First-principles data

compound; space group; functional; near-Fermi-level density of states (DOS, window half-width ≈ 0.2 eV) [states/eV per atom]
Cu2GeP2Cl2; Fmm2; TPSS; 0.366